Calculated properties

crystal & symmetry & case & theory & surface energy [J m-2] \\
\hline
monoclinic MoV$_{10}$ & C2/m, #12 & (100) facet, 5.3-Å-thick slab & PET-MAD-S 1.6 (machine-learned potential) & 3.0 \\